First-principles data

β-Ga2O3 (#12), Ge_{Ga}–N_{O} complex, 0 charge state, Ga site with CN = 4 and O site with CN = 4, Cs symmetry; RPBE at r²SCAN's lattice; bond length N-Ge (at the defect): 1.789 Å